Calculated properties

According to r2SCAN meta-GGA, Ca3Ni2V3O12 (I-42d) has a Curie temperature of 102 K, a magnetic transition temperature (MFA) of 236 K, a Weiss temperature θ_W of -94 K, a spin wave (SW) bandwidth W_SW of 236 meV, a quadratic spin-wave dispersion coefficient of 142 meV Å² and an exchange stiffness coefficient of 0.72 pJ/m.
According to r2SCAN+rVV10, C6H15NO4 (P-3) has a band gap pressure coefficient of 123 meV/GPa, a computed band gap volume deformation potential of -2.21 eV, a computed derivative of the smallest direct gap with respect to ln V of -2.31 eV and a bulk modulus of 18.0 GPa.